First-principles data

When the band of the O-H stretch of OH bonded to Hf and Si (one mode per cell) at the reacting site after the step Hf-O-H* + ZnEt2 → Hf-O-ZnEt* + C2H6 (earlier: HfCl4 binds at O-H and loses Cl as HCl, then H2O replaces the grafted group's Cl with OH, releasing HCl (three times)) on low-cristobalite SiO2(101) (single-silanol coverage: 4.9 nm⁻²) (1.6 nm² per periodic cell) is calculated with r²SCAN+rVV10 (remark: not checked against measurements; the product may have lower forms), the infrared intensity per cell for polarization perpendicular to the surface is 12 km/mol.